First-principles data

compound & space group & method & result \\
\hline
Eu2IrGa3 & P63/mmc & r2SCAN meta-GGA & density of states at the Fermi energy 0.81 per eV per atom \\
ZrTi2Ga & P2/m & r2SCAN meta-GGA & electric field gradient (EFG) Vzz at zirconium nuclei -2.71 ×10²¹ V/m²; asymmetry parameter of the electric field gradient at Zr 0.32; size of the Zr NMR quadrupolar coupling CQ 11.5 MHz; max. NQR freq. (Zr) 3.39 MHz; electric field gradient (EFG) Vzz at gallium nuclei 6.10 ×10²¹ V/m²; asymmetry parameter of the electric field gradient at Ga 0.29 \\